Calculated properties

r²SCAN+D3(BJ)-ATM predicts that the (110) surface of V5Mo4 (I4/mmm) (19.3 Å thick layer) has a density of states within about 0.2 eV of the Fermi level of 0.911 states/eV per atom.
DFT-HSE06 gives the (110) surface of TaMo10 (C2/m) (12.4 Å film) a work function of 3.91 eV.
DFT-r2SCAN gives a neutral vacant niobium site in NbFeB4 (P6/mmm) (24 atoms per supercell) a mean outward shift of the defect site's first shell of neighbours of -0.048 Å and a largest shift of a host atom of 0.049 Å.
HISS predicts that the (11-20) surface of Pt2NiSi4 (R-3m) (3.8 Å thick layer) has a density of states within about 0.2 eV of the Fermi level of 0.235 states/eV per atom.
DFT-r2SCAN gives Al4TeS3 (Pm-3m) a bulk modulus of 71 GPa.
r²SCAN0 predicts that Li2CdSiTe2Se2 (C2) has a calculated band gap of 3.33 eV.
DFT-HSE06 predicts that a neutral scandium antisite on the iridium site in Sc3Ir2In3 (P-62m) (24 atoms per supercell) has a density of states within about 0.4 eV of the Fermi level of 0.454 states/eV per atom.
DFT-r2SCAN gives the (11-20) surface of Mg2PbS3 (P-3m1) (7.6 Å thick layer) a calculated smallest direct gap of 2.029 eV.
DFT-r2SCAN predicts that the (001) surface of MgGaAs (C2) (15.0 Å thick layer) (remark: doubtful: the cell's symmetry or starting geometry may have kept it from a lower structure) has a density of states within about 0.2 eV of the Fermi level of 0.048 states/eV per atom.
rVV10 predicts that a neutral vacant indium site (site 4 of 5) in ordered In0.625Ga0.375Se0.625S0.375 (P3m1) (48 atoms per supercell) (remark: doubtful: the moment doesn't fit the electron count, so bands are partly filled on this k-mesh) has a net spin moment of the cell of 0.624 μB and a largest spin moment on one atom of 0.051 μB.
rMS-RPBEl predicts that a neutral vacant germanium site (site 4 of 7) in ordered Sn0.125Ge0.875Se0.125Te0.875 (P1) (32-site supercell, all Δμ = 0 relative to the elemental phases) (remark: doubtful: it includes the strain energy of another functional's geometry) has a formation energy of 0.05 eV.
DFT-r2SCAN predicts that the (001) surface of ordered Zr0.5Ti0.5N (I4_1/amd) (10.9 Å thick layer) has a work function of 2.26 eV.
DFT-PBEsol gives the (110) surface of Zr2Ni2In (Cmmm) (7.5 Å thick layer) a work function of 3.66 eV.
SevenNet-l3i5 (machine-learned potential) gives CdSnGe2O6 (C2/c) a formation energy of -1.42 eV/atom.
DFT-PBEsol gives a neutral vacant arsenic site in Ba4AsSe2 (P2_1/m) (28 atoms per supercell) a density of states within about 0.4 eV of the Fermi level of 0.702 states/eV per atom.
DFT-HSE06 gives the (100) surface of In4GaN5 (Imm2) (3.4 Å film) a surface energy of 1.20 J/m2.
MS-PBEl predicts that ordered Nb3Se0.75S0.25 (Fm-3) has a calculated band gap of 0.00 eV.
DFT-PBEsol gives CuInSn (R-3m) a lowest optical phonon at the zone centre (negative if imaginary) of 57.12 cm⁻¹.
DFT-r2SCAN gives Sc substituting for Hf in Hf2Zr3TiN6 (C2/m) (1 in 6) a lattice constant a of 5.515 Å, a lattice constant b of 9.567 Å, a lattice constant c of 5.544 Å, a mean distance from the doped site to its 6 nearest neighbours of 2.238 Å and a change in volume per atom of -0.193 %.
DFT-r2SCAN gives Sc3IrRhSn (I4/mmm) a formation energy of -0.95 eV/atom.
DFT-PBEsol gives the (11-20) surface of ScTlGeCl6 (P312) (13.4 Å thick layer) a surface energy of 0.16 J/m2.
DFT-HSE06 gives a (001) slab of Li2CuSn2 (≈10 Å thick, Li → Zn substitution at the outermost Li sites) a work function of 4.38 eV.
r²SCAN+rVV10 gives the (100) surface of MnPtCu2 (I4/mmm) (5.5 Å thick layer) (remark: doubtful: it includes the strain energy of another functional's geometry) a surface energy of 2.15 J/m2.
MACE-MPA-0 (machine-learned potential) predicts that the (010) surface of BaPt2AsSb (P21/m) (6.9 Å film) (remark: doubtful: the cell's symmetry or starting geometry may have kept it from a lower structure) has a surface energy of 0.63 J/m2.
DFT-HSE06 gives the (100) surface of Al3PAs2 (Cmc2_1) (11.9 Å thick layer) a calculated smallest direct gap of 2.413 eV.
SevenNet-0 (machine-learned potential) gives Cd substituting for Al in Ta2AlC MAX phase (P63/mmc) (1 in 8) a substitution energy of 1.06 eV.
DFT (LDA) gives tin incorporated on the aluminum sublattice (next to 3 Ni and 3 Pd) in Zr2PdNi3Al2 (P3m1) (1/8 substitution) a density of states within about 0.4 eV of the Fermi level of 0.625 states/eV per atom.
PET-MAD-S 1.6 (machine-learned potential) predicts that ordered Al0.5Ga1.5SSe2 (P1) has a bulk modulus of 33 GPa.
DFT-PBEsol gives AgCrTiS4 (P2) (remark: doubtful: the moment doesn't fit the electron count, so bands are partly filled on this k-mesh) a largest spin moment on one atom of 2.551 μB.
DFT-PBEsol gives the (100) surface of Mg2ZnS2Se (Cmc2_1) (6.0 Å thick layer) a surface energy of 0.62 J/m2.
DFT-r2SCAN predicts that the (001) surface of WPd12 (Im-3) (3.7 Å thick layer) has a surface energy of 1.86 J/m2.
DFT-r2SCAN gives the (100) surface of B19 MoRh (Pmma) (13.1 Å thick layer) a surface energy of 2.43 J/m2.